First-principles data

## Hf(OEt)4 adsorbed on Si(100)-(2×1), with one Cl on each dimer atom, coverage 0.42 per nm², intact
r²SCAN+rVV10 results
remark: at best metastable, as a reacted form is lower in r2SCAN+rVV10
Bader charge on the adsorbate (net, positive for electron loss): 0.01 e
change in vacuum level on adsorption: -0.22 eV

## aniline adsorbed on amorphous HfO2 with 6.7 OH per nm², coverage 0.84 per nm², intact
r²SCAN+rVV10 results
remark: one small patch, and a learned potential made the glass
Bader charge on the adsorbate (net, positive for electron loss): 0.04 e
change in vacuum level on adsorption: -0.45 eV

## adsorbed SiF2I on Si-terminated tetragonal MoSi2(112)
rev-vdW-DF2 results
remark: some starts fell apart, so it may be short-lived
Bader charge on the adsorbate (net): -0.28 e
ΔΦ upon adsorption (1 adsorbate per 1.24 nm²): 0.46 eV
highest harmonic wavenumber of the adsorbate: 874 cm^-1

## tBuNH2 adsorbed on bare CoSi2(111), ending in a Si-Co-Si trilayer, coverage 0.91 per nm², intact
r²SCAN+rVV10 results
Bader charge on the adsorbate (net, positive for electron loss): -0.01 e
work function change upon adsorption: -1.39 eV

## XeF2 adsorption complex on OH-covered amorphous Al2O3, with 7.2 OH groups/nm², coverage 0.90 per nm², intact
r²SCAN+rVV10 results
remark: one small patch, and a learned potential made the glass; the surface is metastable, as it has a lower form; at best metastable, as a reacted form is lower in r2SCAN+rVV10
Bader charge on the adsorbate (net, positive for electron loss): -0.04 e
change in vacuum level on adsorption: -0.40 eV

## CH3C(C)CHC(C)C* on Ru(0001)
rev-vdW-DF2 results
Bader charge on the adsorbate (net): -1.44 e
ΔΦ upon adsorption (1 adsorbate per 1.02 nm²): -0.50 eV
highest harmonic wavenumber of the adsorbate: 3012 cm^-1

## 3-hexyne adsorbed on α-cristobalite SiO2(101) with 4.9 single silanols per nm², coverage 0.61 per nm², intact
r²SCAN+rVV10 results
Bader charge on the adsorbate (net, positive for electron loss): 0.05 e
change in vacuum level on adsorption: -0.19 eV

## Si2Cl6 on fluorinated wurtzite ZnO(10-10), surface F density 11.9 × 10¹⁴ cm⁻², coverage 0.75 per nm², intact
r²SCAN+rVV10 results
remark: the surface is metastable, as it has a lower form; at best metastable, as a reacted form is lower in r2SCAN+rVV10
Bader charge on the adsorbate (net, positive for electron loss): 0.05 e
change in vacuum level on adsorption: -0.07 eV

## SiHMe3 adsorbed on W(110), with half a layer of O in threefold hollows (2×1), coverage 0.88 per nm², intact
r²SCAN+rVV10 results
Bader charge on the adsorbate (net, positive for electron loss): 0.11 e
work function change upon adsorption: -0.92 eV

## CH2C(O)CC(C)O* on Mo(321)
rev-vdW-DF2 results
Bader charge on the adsorbate (net): -2.97 e
ΔΦ upon adsorption (1 adsorbate per 1.11 nm²): 0.14 eV
highest harmonic wavenumber of the adsorbate: 3010 cm^-1

## 3-hexyne adsorbed on β-Si3N4(0001) with 6.0 F and 6.0 NH per nm², coverage 0.67 per nm², intact
r²SCAN+rVV10 results
Bader charge on the adsorbate (net, positive for electron loss): 0.04 e
change in vacuum level on adsorption: -0.09 eV

## Ni(CH2CHCH2) adsorbate on the NiAl(110) slab with mixed Al–Ni termination and a pre-existing Al adlayer of 12.8 atoms/nm², 0.94 nm² cell
rev-vdW-DF2 results
Bader charge on the adsorbate (net): -1.52 e
adsorption-induced work function change: -0.31 eV
highest harmonic wavenumber of the adsorbate: 3117 cm^-1

## CF2C(O)CC(CF3)O adsorbed on Cu(111)
rev-vdW-DF2 results
Bader charge on the adsorbate (net): -1.32 e
ΔΦ upon adsorption (1 adsorbate per 1.41 nm²): 0.64 eV
highest harmonic wavenumber of the adsorbate: 1419 cm^-1

## acetic acid adsorbed on bare Co(0001), coverage 1.19 per nm², intact
r²SCAN+rVV10 results
Bader charge on the adsorbate (net, positive for electron loss): -0.07 e
work function change upon adsorption: -1.31 eV
adsorbate spin magnetic moment from Hirshfeld partitioning (absolute value): 0.03 Bohr magnetons

## CHCCHCHCHC* on Rh(211)
rev-vdW-DF2 results
Bader charge on the adsorbate (net): -0.71 e
ΔΦ upon adsorption (1 adsorbate per 1.07 nm²): -0.59 eV
highest harmonic wavenumber of the adsorbate: 3038 cm^-1

## CH3CHCH2 on Ir(211) with 3.7 preadsorbed O atoms per nm², 1.09 nm² cell
rev-vdW-DF2 results
Bader charge on the adsorbate (net): 0.07 e
adsorption-induced work function change: -0.55 eV
highest harmonic wavenumber of the adsorbate: 3106 cm^-1